{"formula": "MoF4* dissociation to MoF3* and F* on the Mo/N termination of β-Mo2N(001)", "xc": "harmonic transition-state theory on optB88-vdW//rev-vdW-DF2", "remark": "the same calculation in rev-vdW-DF2 missed its lab check on barriers", "log10(k_1/s⁻¹), forward step, T = 200 °C": 4.2, "log10(k_1/s⁻¹), forward step, T = 300 °C": 5.8, "log10(k_1/s⁻¹), forward step, T = 400 °C": 6.9, "300 °C reverse rate constant per site at unit coverages, log10(k/s⁻¹)": 7.9}
{"formula": "CH3NH_ads → CH3N_ads + H_ads on aluminum-terminated Al3Ti(110)", "xc": "harmonic transition-state theory on optB88-vdW//rev-vdW-DF2", "remark": "the same calculation in rev-vdW-DF2 missed its lab check on barriers", "log10(k_1/s⁻¹), forward step, T = 200 °C": 5.6, "log10(k_1/s⁻¹), forward step, T = 300 °C": 6.9, "log10(k_1/s⁻¹), forward step, T = 400 °C": 7.8, "300 °C reverse rate constant per site at unit coverages, log10(k/s⁻¹)": 4.3}
{"formula": "reaction Al(N(CH3)2)(CH3)* → Al(N(CH3)2)* + CH3* on Al/Sc-terminated Al3Sc(111)", "xc": "harmonic transition-state theory on rev-vdW-DF2", "remark": "this method missed its lab check on barriers", "log10(k_1/s⁻¹), forward step, T = 200 °C": -0.8, "log10(k_1/s⁻¹), forward step, T = 300 °C": 1.6, "log10(k_1/s⁻¹), forward step, T = 400 °C": 3.3, "300 °C reverse rate constant per site at unit coverages, log10(k/s⁻¹)": 6.5}
{"formula": "reaction Ru(PhEt)(chd)* → Ru(cyclo[C(CHCH3)CHCHCHCHCH])(chd)* + H* on Ru(0001) precovered with 0.6 PhEt per nm²", "case": "1.59 nm² cell, PhEt: ethylbenzene, chd: 1,3-cyclohexadiene", "xc": "harmonic transition-state theory on RPBE//rev-vdW-DF2", "remark": "may be too fast, as any rise to the separated fragments isn't counted; the reactant is unbound in this method, so this means little", "log10(k_1/s⁻¹), forward step, T = 200 °C": 9.3, "log10(k_1/s⁻¹), forward step, T = 300 °C": 10.0, "log10(k_1/s⁻¹), forward step, T = 400 °C": 10.5}
{"formula": "*N2H4 + *I → *NH2NH + *HI on Mo(321)", "xc": "harmonic transition-state theory on rev-vdW-DF2", "remark": "this method missed its lab check on barriers", "log10 of the forward rate constant in site⁻¹ s⁻¹ at 200 °C and unit coverages": -3.9, "log10 of the forward rate constant in site⁻¹ s⁻¹ at 300 °C and unit coverages": -1.0, "log10 of the forward rate constant in site⁻¹ s⁻¹ at 400 °C and unit coverages": 1.1, "300 °C reverse rate constant per site at unit coverages, log10(k/s⁻¹)": 9.6}
{"formula": "surface reaction NH3(ads) + I(ads) → NH2(ads) + HI(ads) on Ni-terminated δ-Ni2Si(100) in the b < a < c setting", "xc": "harmonic transition-state theory on rev-vdW-DF2", "remark": "this method missed its lab check on barriers", "log10 of the forward rate constant in site⁻¹ s⁻¹ at 200 °C and unit coverages": -7.2, "log10 of the forward rate constant in site⁻¹ s⁻¹ at 300 °C and unit coverages": -3.8, "log10 of the forward rate constant in site⁻¹ s⁻¹ at 400 °C and unit coverages": -1.5, "300 °C reverse rate constant per site at unit coverages, log10(k/s⁻¹)": 9.9}
{"formula": "*CH3C(O)O + *O → *CH2C(O)O + *OH on Ir(211)", "xc": "harmonic transition-state theory on RPBE//rev-vdW-DF2", "log10 of the forward rate constant in site⁻¹ s⁻¹ at 200 °C and unit coverages": -13.6, "log10 of the forward rate constant in site⁻¹ s⁻¹ at 300 °C and unit coverages": -9.2, "log10 of the forward rate constant in site⁻¹ s⁻¹ at 400 °C and unit coverages": -6.2, "300 °C reverse rate constant per site at unit coverages, log10(k/s⁻¹)": 2.0}
{"formula": "dissociation of adsorbed COH into adsorbed CO and H on the Al/Rh-terminated RhAl(110) surface", "xc": "harmonic transition-state theory on r²SCAN+rVV10//rev-vdW-DF2", "remark": "the same calculation in rev-vdW-DF2 missed its lab check on barriers", "log10(k_1/s⁻¹), forward step, T = 200 °C": 5.4, "log10(k_1/s⁻¹), forward step, T = 300 °C": 6.8, "log10(k_1/s⁻¹), forward step, T = 400 °C": 7.8, "300 °C reverse rate constant per site at unit coverages, log10(k/s⁻¹)": -9.1}